DFT results

According to HSEsol, a (101̄0) slab of ScV₂B₆ [P6/mmm] (4.5 Å film) has a calculated band gap of 0.0 eV.